According to r2SCAN, AlPt2Rh (Fmmm) has a Pt 5d orbital occupancy per atom of 8.9, a DOS-weighted average of E − EF over occupied Pt 5d states of -3.59 eV, a Rh 4d orbital occupancy per atom of 8.3, a DOS-weighted average of E − EF over occupied Rh 4d states of -2.58 eV, an Al 3p orbital occupancy per atom of 2.1 and a DOS-weighted average of E − EF over occupied Al 3p states of -4.51 eV. At the r2SCAN+rVV10 level, Br8In3MgTl3 (R-3m) shows a Br 4p orbital occupancy per atom of 5.4 and an occupied Br 4p band center relative to the valence band maximum of -2.59 eV. At the r2SCAN level, Hg2InZr (P4/mmm) shows an In 5p orbital occupancy per atom of 2.6 and a DOS-weighted average of E − EF over occupied In 5p states of -3.26 eV. At the r2SCAN level, BaF8Pd2 (C2/m) shows a Ba 5p orbital occupancy per atom of 5.9, an occupied Ba 5p band center relative to the valence band maximum of -9.86 eV, a Pd 4d orbital occupancy per atom of 7.9, an occupied Pd 4d band center relative to the valence band maximum of -2.55 eV, a F 2p orbital occupancy per atom of 5.6 and an occupied F 2p band center relative to the valence band maximum of -3.09 eV. According to r2SCAN+rVV10, La2Sr3Te6Y (C2/m) has a La 5d orbital occupancy per atom of 2.3, a La 4f orbital occupancy per atom of 0.2, a DOS-weighted average of E − EF over occupied La 4f states of -2.50 eV, an Y 4d orbital occupancy per atom of 2.0, a Te 5s orbital occupancy per atom of 1.7 and a DOS-weighted average of E − EF over occupied Te 5s states of -12.28 eV. According to r2SCAN+rVV10, AgRbSe3Zr (P2_1/m) has a Rb 4p orbital occupancy per atom of 6.0, an occupied Rb 4p band center relative to the valence band maximum of -11.12 eV, an Ag 4d orbital occupancy per atom of 9.8, an occupied Ag 4d band center relative to the valence band maximum of -4.27 eV, a Zr 4d orbital occupancy per atom of 2.7 and a Se 4p orbital occupancy per atom of 4.8. At the r2SCAN level, BiGaO3 (Pnma) shows a Bi 6s orbital occupancy per atom of 1.8, an occupied Bi 6s band center relative to the valence band maximum of -8.41 eV, a Bi 6p orbital occupancy per atom of 1.2, an occupied Bi 6p band center relative to the valence band maximum of -4.00 eV, a Ga 4s orbital occupancy per atom of 0.5 and an occupied Ga 4s band center relative to the valence band maximum of -6.62 eV. According to r2SCAN, Ba2Sc2O5 (Pbam) has a Ba 5p orbital occupancy per atom of 5.9, an occupied Ba 5p band center relative to the valence band maximum of -10.71 eV, a Sc 3d orbital occupancy per atom of 1.3, an occupied Sc 3d band center relative to the valence band maximum of -2.11 eV, an O 2p orbital occupancy per atom of 5.2 and an occupied O 2p band center relative to the valence band maximum of -1.63 eV. At the r2SCAN level, MgIrZn2 (Fm-3m) shows an Ir 5d orbital occupancy per atom of 8.7, a DOS-weighted average of E − EF over occupied Ir 5d states of -2.58 eV, a Zn 3d orbital occupancy per atom of 10 and a DOS-weighted average of E − EF over occupied Zn 3d states of -7.62 eV. According to r2SCAN+rVV10, AgBa2I2S2 (I4/mmm) has an Ag 4d orbital occupancy per atom of 9.6, a DOS-weighted average of E − EF over occupied Ag 4d states of -4.20 eV, a Ba 5p orbital occupancy per atom of 6.0, a DOS-weighted average of E − EF over occupied Ba 5p states of -12.64 eV, a S 3p orbital occupancy per atom of 5.1 and a DOS-weighted average of E − EF over occupied S 3p states of -2.06 eV. At the r2SCAN+rVV10 level, In4BiTe2 (C2/m) shows an In 5s orbital occupancy per atom of 1.4, a DOS-weighted average of E − EF over occupied In 5s states of -4.88 eV, an In 5p orbital occupancy per atom of 1.6, a Bi 6s orbital occupancy per atom of 1.7, a DOS-weighted average of E − EF over occupied Bi 6s states of -10.96 eV and a Bi 6p orbital occupancy per atom of 3.3. According to r2SCAN, Ni12Sb3Si (P4/mmm) has a Ni 3d orbital occupancy per atom of 8.9, a DOS-weighted average of E − EF over occupied Ni 3d states of -2.14 eV, a Si 3p orbital occupancy per atom of 3.0, a DOS-weighted average of E − EF over occupied Si 3p states of -5.12 eV, a Sb 5s orbital occupancy per atom of 1.6 and a DOS-weighted average of E − EF over occupied Sb 5s states of -11.16 eV. At the r2SCAN level, LaPt3Sn (I4mm) shows a La 5d orbital occupancy per atom of 2.1, a DOS-weighted average of E − EF over occupied La 5d states of -3.03 eV, a La 4f orbital occupancy per atom of 0.2, a DOS-weighted average of E − EF over occupied La 4f states of -2.17 eV, a Pt 5d orbital occupancy per atom of 9.0 and a DOS-weighted average of E − EF over occupied Pt 5d states of -3.35 eV. At the r2SCAN level, Ba3In2Ir (C2/c) shows an In 5p orbital occupancy per atom of 2.8 and a DOS-weighted average of E − EF over occupied In 5p states of -1.62 eV. According to r2SCAN+U, NiO2Te (P1) has an O 2p orbital occupancy per atom of 5.1 and an occupied O 2p band center relative to the valence band maximum of -4.00 eV. According to r2SCAN+rVV10, Cs3SbAt (C2/m) has an At 6p orbital occupancy per atom of 5.7 and an occupied At 6p band center relative to the valence band maximum of -3.73 eV. At the r2SCAN+rVV10 level, C10H12O14Y2 (P-1) shows an O 2p orbital occupancy per atom of 4.7 and an occupied O 2p band center relative to the valence band maximum of -3.07 eV. According to r2SCAN+rVV10, AuClCs4H2 (P2/m) has a Cs 5p orbital occupancy per atom of 6.0, an occupied Cs 5p band center relative to the valence band maximum of -8.20 eV, an Au 5d orbital occupancy per atom of 9.9, an occupied Au 5d band center relative to the valence band maximum of -2.04 eV, a H 1s orbital occupancy per atom of 1.6 and an occupied H 1s band center relative to the valence band maximum of -0.33 eV. According to r2SCAN+rVV10, ZrTiTe3 (Cmc21) has a Zr 4d orbital occupancy per atom of 3.0, a DOS-weighted average of E − EF over occupied Zr 4d states of -2.77 eV, a Ti 3d orbital occupancy per atom of 2.9, a DOS-weighted average of E − EF over occupied Ti 3d states of -1.72 eV, a Te 5s orbital occupancy per atom of 1.8 and a DOS-weighted average of E − EF over occupied Te 5s states of -11.43 eV. According to r2SCAN, O6PmRhTe (P-31c) has a Te 5p orbital occupancy per atom of 1.2, an occupied Te 5p band center relative to the valence band maximum of -6.66 eV, an O 2p orbital occupancy per atom of 4.9 and an occupied O 2p band center relative to the valence band maximum of -3.84 eV. According to r2SCAN, AlS6Sr2U (P2_1/c) has an Al 3p orbital occupancy per atom of 1.7, a U 6d orbital occupancy per atom of 2.8, a U 5f orbital occupancy per atom of 2.9, an occupied U 5f band center relative to the valence band maximum of -0.85 eV, a S 3p orbital occupancy per atom of 4.8 and an occupied S 3p band center relative to the valence band maximum of -1.99 eV. According to r2SCAN, Al3MgRh2 (Cmcm) has a Rh 4d orbital occupancy per atom of 8.6, a DOS-weighted average of E − EF over occupied Rh 4d states of -3.30 eV, an Al 3p orbital occupancy per atom of 2.1 and a DOS-weighted average of E − EF over occupied Al 3p states of -3.71 eV. According to r2SCAN+rVV10, Bi4GeTe6S (P-3m1) has a Te 5s orbital occupancy per atom of 1.9, an occupied Te 5s band center relative to the valence band maximum of -10.85 eV, a Te 5p orbital occupancy per atom of 4.3, an occupied Te 5p band center relative to the valence band maximum of -2.36 eV, a S 3p orbital occupancy per atom of 4.7 and an occupied S 3p band center relative to the valence band maximum of -2.84 eV. At the r2SCAN level, Ca2Ge3Ir (Fmmm) shows an Ir 5d orbital occupancy per atom of 8.4, a DOS-weighted average of E − EF over occupied Ir 5d states of -2.39 eV, a Ge 4s orbital occupancy per atom of 1.5, a DOS-weighted average of E − EF over occupied Ge 4s states of -8.76 eV, a Ge 4p orbital occupancy per atom of 3.2 and a DOS-weighted average of E − EF over occupied Ge 4p states of -3.04 eV. According to r2SCAN, C3Ni3W4Y2 (C2/c) has a C 2p orbital occupancy per atom of 3.2 and a DOS-weighted average of E − EF over occupied C 2p states of -5.08 eV. At the r2SCAN level, CuGa2LaNi (P4/nmm) shows a La 5d orbital occupancy per atom of 2.2, a DOS-weighted average of E − EF over occupied La 5d states of -2.52 eV, a La 4f orbital occupancy per atom of 0.2, a DOS-weighted average of E − EF over occupied La 4f states of -1.70 eV, a Ni 3d orbital occupancy per atom of 8.9 and a DOS-weighted average of E − EF over occupied Ni 3d states of -1.86 eV. At the r2SCAN+rVV10 level, ThSe4Br6 (P-1) shows a Th 6d orbital occupancy per atom of 2.1, a Th 5f orbital occupancy per atom of 0.6, an occupied Th 5f band center relative to the valence band maximum of -0.98 eV, a Se 4p orbital occupancy per atom of 3.8, a Br 4p orbital occupancy per atom of 5.3 and an occupied Br 4p band center relative to the valence band maximum of -1.35 eV. According to r2SCAN, As3La2NiPt4 (P-4m2) has a Pt 5d orbital occupancy per atom of 8.9, a DOS-weighted average of E − EF over occupied Pt 5d states of -3.79 eV, an As 4s orbital occupancy per atom of 1.6, a DOS-weighted average of E − EF over occupied As 4s states of -12.15 eV, an As 4p orbital occupancy per atom of 3.5 and a DOS-weighted average of E − EF over occupied As 4p states of -4.61 eV. According to r2SCAN, Cu6FeZn3 (P2_1/m) has a Fe 3d orbital occupancy per atom of 6.8, a DOS-weighted average of E − EF over occupied Fe 3d states of -2.71 eV, a Cu 3d orbital occupancy per atom of 9.8, a DOS-weighted average of E − EF over occupied Cu 3d states of -3.24 eV, a Zn 3d orbital occupancy per atom of 10 and a DOS-weighted average of E − EF over occupied Zn 3d states of -7.71 eV. According to r2SCAN, NiPtRh (Cm) has a Ni 3d orbital occupancy per atom of 8.7, a DOS-weighted average of E − EF over occupied Ni 3d states of -2.19 eV, a Rh 4d orbital occupancy per atom of 8.2, a DOS-weighted average of E − EF over occupied Rh 4d states of -2.95 eV, a Pt 5d orbital occupancy per atom of 8.9 and a DOS-weighted average of E − EF over occupied Pt 5d states of -3.78 eV. According to r2SCAN, GeMnPr (P4/nmm) has a Ge 4p orbital occupancy per atom of 3.4 and a DOS-weighted average of E − EF over occupied Ge 4p states of -2.51 eV. According to r2SCAN, BaO7Ta2Tl2 (I4/mmm) has a Ta 5d orbital occupancy per atom of 2.4, an occupied Ta 5d band center relative to the valence band maximum of -3.95 eV, an O 2p orbital occupancy per atom of 5.0 and an occupied O 2p band center relative to the valence band maximum of -2.49 eV.